A surface Mg atom (bonded to 5 O; 2.2 Å below the adsorbate-free surface's top heavy atom) beside intact adsorbed ZrCl4 on clean MgO(100) (areal coverage of 0.71 per square nanometer) was studied in r2SCAN+rVV10 (remark: a bond of the surface opens), where its shortest Mg-O bond distance equals 2.04 Å and its distance from Mg to its farthest bonded O neighbor equals 2.07 Å.